{"formula": "amorphous InGaZnO4 of low density (5.24 g/cm³)", "case": "Zn atom (bonded to 4 O at 1.93 to 2.10 Å), defect-free, quenched sample 7", "xc": "r2SCAN", "remark": "such values missed their lab check; a learned potential made the glass", "QCC C_Q for Zn-67 [MHz]": 20.7, "η_Q": 0.80}